DFT results

At the rev-vdW-DF2 level, CH3CH(CH3)OH* dissociation into CH3CH(CH3)O* + H* on the Ru(0001) surface at an acac coverage of 2.5 nm⁻² (1.59 nm² cell, acac: acetylacetonate) (remark: this method missed its lab check on clean surfaces' barriers; the barrier may be too high, as the path starts above the reactants' lowest state; any barrier to entering the layer is left out) shows an apparent activation energy relative to the gas-phase reactant of 0.04 eV.
According to optB88-vdW//rev-vdW-DF2, the surface reaction MoCl4_ads → MoCl3_ads + Cl_ads on Mo(321) with 5.4 × 10¹⁴ cm⁻² of preadsorbed Si (1.11 nm² cell) (remark: the same calculation in rev-vdW-DF2 missed its lab check on clean surfaces' barriers) has an apparent activation energy relative to the gas-phase reactant of -3.67 eV and a change in apparent activation energy relative to the clean surface, both measured from the gas phase of 2.16 eV.
At the RPBE//rev-vdW-DF2 level, CH3CH2I* → C2H5* + I* on Rh(111) already carrying 3.0 × 10¹⁴ CH2CHCH2/cm² (1.01 nm² cell) (remark: any barrier to entering the layer is left out) shows an apparent activation energy relative to the gas-phase reactant of 1.16 eV.
According to optB88-vdW//rev-vdW-DF2, HCOOH* → HCO* + OH* over Ir(211) precovered with acetylacetonate at 1.6 nm⁻² (1.82 nm² cell, acac: acetylacetonate) (remark: the same calculation in rev-vdW-DF2 missed its lab check on clean surfaces' barriers; the layer has a lower arrangement that the search missed; counts from the reactant's rearranged layer; the top may be too high, as its layer is in a higher form than the reactant's; the search may have missed a lower arrangement of the layer; any barrier to entering the layer is left out) has an apparent activation energy relative to the gas-phase reactant of -0.38 eV.
According to r2SCAN+rVV10//rev-vdW-DF2, the reaction Si2H6* → 2 SiH3* on Ni/Si-terminated NiSi(111) precovered with 2.6 PF3 per nm² (1.16 nm² cell) (remark: the same calculation in rev-vdW-DF2 missed its lab check on clean surfaces' barriers; the surface itself rearranges; the layer rearranges into a higher form than its reference, and a lower one may exist; any barrier to entering the layer is left out) has an apparent activation energy relative to the gas-phase reactant of 0.21 eV.